Calculated properties

With r²SCAN ΔSCF, we obtain for a missing Mo atom next to H in an interstitial position in 2H-molybdenum disulfide in P63/mmc (2H polytype, at the measured lattice, charge -3, atom: Mo with 6 S at 2.35 to 2.41 Å, 3.2 Å from the defect) (remark: such values missed their lab check, which had only other elements; an unsure alignment) a Mo 3d core-level shift relative to the perfect crystal of -1.46 eV and an initial-state contribution to the Mo 3d core-level shift relative to the perfect crystal of -1.37 eV.